Calculated properties

KIn(TeO3)2 in Pnma, orthorhombic, structure relaxed at the r²SCAN level
functional: G₀W₀@r2SCAN
theoretical energy gap: 5.03 eV